PW91 run on CdTiBi2 (space group R3m, rhombohedral) finished: formation energy per atom = 0.2 eV atom⁻¹
PET-MAD-S 1.6 (machine-learned potential) run on MoSSe (space group P-3m1) (remark: doubtful: it includes the strain energy of another functional's geometry) finished: formation energy per atom = -0.8 eV atom⁻¹
DFT-PBE run on Y2MgZrO6 (space group P2_1/c, monoclinic) finished: formation energy per atom = -3.3 eV atom⁻¹
PBE+U run on VTeO3F (space group P2_1/m, monoclinic) finished: formation energy per atom = -2.1 eV atom⁻¹
DFT-PBE run on Mg4Se3Te (space group Cm) (remark: doubtful: it includes the strain energy of another functional's geometry) finished: formation energy per atom = -1.1 eV atom⁻¹
DFT-PBEsol run on Sr2ScNbO6 (space group P4/mmm) finished: formation energy per atom = -3.2 eV atom⁻¹
PBE+D3(BJ) run on MoSTe (space group R3m, rhombohedral) finished: formation energy per atom = -0.6 eV atom⁻¹
DFT-r2SCAN run on HfGeO4 (space group R-3m) finished: formation energy per atom = -2.6 eV atom⁻¹